Computed values

Ta3TiC2As2 (P3m1) by r²SCAN → reflectance (450 nm) 45 %, reflectance (550 nm) 50 %, reflectance (633 nm) 56 %, reflectance (650 nm) 56 %
Mg3Ru2PdSn3 (P-62m) by r²SCAN → reflectance (450 nm) 42 %, reflectance (550 nm) 41 %, reflectance (633 nm) 47 %, reflectance (650 nm) 48 %